Calculated properties

LAK + Landauer transport gives Al solute at the Σ9 (221)[11̄0] STGB in fcc Rh (dopant on Rh site, 2.31 dopant atoms/nm²) (remark: the same calculation in r2SCAN missed its lab check on pure metals' clean boundaries; may not be converged) a ΔRA relative to the clean boundary of 0.121 fΩ m², a specific resistance of 0.517 fΩ m², an average electron reflection coefficient of 54.1 % and a ballistic Landauer conductance per unit area of 1.045 ×10¹⁵ S/m².
DFT (LDA) predicts that tetragonal (P42/nmc) Hf0.75Zr0.25O2 with Al on 12.5% of the cation sites and compensating vacancies on 3.12% of the O sites (stress-free, one quasi-random Hf21Zr7Al4O62 cell) (remark: the same calculation in r2SCAN+rVV10 missed its lab check; the tetragonal cell is distorted, and is tetragonal only on average) has an εr^S (static, mean) of 29.4, a smallest principal static relative permittivity, strain-clamped of 18.9, an intermediate principal clamped static permittivity ε^S of 26.1 and a maximum principal value of the clamped static dielectric tensor (constant strain) of 43.3.
binary-encounter-Bethe (BEB) theory on Hartree-Fock orbitals with an ωB97M-V threshold predicts that gaseous Bi(SiH3)2 (name: bis(silyl)bismuth) (remark: not checked against measurements) has an electron-impact ionisation rate coefficient for Maxwellian electrons at kT = 2 eV of 1.1e-15 m³/s, an electron-impact ionisation rate coefficient for Maxwellian electrons at kT = 3 eV of 6.4e-15 m³/s, an electron-impact ionisation rate coefficient for Maxwellian electrons at kT = 5 eV of 3.2e-14 m³/s and an electron-impact ionisation rate coefficient for Maxwellian electrons at kT = 10 eV of 1.3e-13 m³/s.
ωB97X-D3(BJ) predicts that the homogeneous gas reaction in which Co(CO)₃ oxidatively adds HCl to afford CoHCl(CO)₃ has a net charge on the Co atom in reactant 1 by Hirshfeld partitioning of 0.06 e, a d(Cl–H) of the reacting bond in the second reactant of 1.28 angstrom, a Cl-H Mayer BO (reacting bond, reactant 2) of 0.99 and a Hirshfeld partial charge on the Cl atom of the second reactant of -0.13 e.
DD-RSH-CAM predicts that a P dopant on a Zn site in zinc-blende ZnSe (remark: a charge may not be stable) has a (3+/2+) level relative to the valence band maximum of 0.58 eV, a (3+/2+) level's depth below the conduction band minimum of 2.50 eV, a (2+/1+) level relative to the valence band maximum of 0.75 eV, a (2+/1+) level's depth below the conduction band minimum of 2.33 eV, a (1−/2−) level relative to the valence band maximum of 3.05 eV and a (1−/2−) level's depth below the conduction band minimum of 0.03 eV.
DFT-PBEsol gives aluminum- and titanium-doped Pca2_1 HfO₂ with the two dopants on 12.5% and 6.25% of the cation sites respectively and 3.12% of the O sites vacant for charge compensation (cell and ions relaxed to zero stress, single Hf₂₆Al₄Ti₂O₆₂ SQS cell) (remark: not checked against measurements; the polar phase is strongly distorted; uncertain, as one strain is very soft) a VRH bulk modulus of 165 GPa and a shear modulus (Voigt–Reuss–Hill average) of 72 GPa.
HSE06 on r2SCAN geometries gives an O atom (bonded to 2 Ga and 1 Zn; to 2 Ga and 2 Zn without the defect; 2.68 Å from the defect) at an O vacancy (charge +2; the missing O was bonded to 1 In, 1 Ga and 1 Zn; nearest metals Ga at 2.3 Å, Zn at 2.4 Å, In at 2.5 Å, Ga at 2.7 Å and Zn at 3.2 Å) in amorphous mixed oxide of indium, gallium and zinc in the atomic proportions 1:3:6 (remark: such values missed their lab check; a learned potential made the glass) a ¹⁷O quadrupolar coupling constant C_Q of 5.47 MHz.
HSE06 on r2SCAN geometries gives a Zn atom (bonded to 4 O at 1.92 to 2.13 Å) in amorphous In-Zn oxide (In:Zn = 1:2) (defect-free, quenched sample 2) (remark: such values missed their lab check; a learned potential made the glass) an electric quadrupole interaction constant C_Q(⁶⁷Zn) of 41.1 MHz.
DFT (r2SCAN) gives off-center N on Si's site in Rh2Si (Pnma) (remark: not checked against measurements) a defect formation energy relative to the lowest-energy N site at the Rh-rich limit where a native defect becomes spontaneous of 0.00 eV, a defect formation energy relative to the lowest-energy N site at the Si-rich limit where a native defect becomes spontaneous of 1.70 eV and a formation energy relative to the most stable N site, at the midpoint of the chemical potential range of 0.09 eV.
ωB97M-V//ωB97X-D3(BJ) gives the unimolecular decomposition PO₂Cl⁻ → O + POCl⁻ in vacuum (remark: not checked against measurements) a dissociation energy (T = 0 K) of 5.60 eV.
r2SCAN with semicore states predicts that an O atom (bonded to 3 In at 2.04 to 2.11 Å) in amorphous In-Ga-Zn oxide (In:Ga:Zn = 4:1:1) (defect-free, quenched sample 2) (remark: such values missed their lab check; a learned potential made the glass) has a ¹⁷O quadrupolar coupling constant C_Q of 4.41 MHz.
HSE06 ΔSCF on r2SCAN+rVV10 geometries predicts that a C atom (in C6H16HfN2; bonded to 2 H, N and C; C-N 1.45 Å, C-C 1.52 Å) of the adsorbed product of the step O-H* + O-Hf(NEtMe)3* → (O)2Hf(NEtMe)2* + HNEtMe (earlier: Hf(NEtMe)4 binds at O-H and loses NEtMe as HNEtMe) on hydroxylated α-Al2O3(0001), with 15.3 bridging OH per nm² (coverage 0.73 per nm²) (remark: not checked against measurements; the product may have lower forms) has a C 1s BE shift from C with 2 H, N and C as bonded neighbors in TEMAH vapor of -1.16 eV.